{"compound": "kesterite AgCuZnSnSe4", "system": "Vac_Sn center, in the growth that favours it most", "method": "r²SCAN+rVV10 with HSE06 band edges", "remark": "further charges may be stable", "defect formation energy of the +2 charge state for EF at the valence band edge [eV]": 2.21, "defect formation energy of the +1 charge state for EF at the valence band edge [eV]": 2.39, "defect formation energy of the 0 charge state for EF at the valence band edge [eV]": 2.73}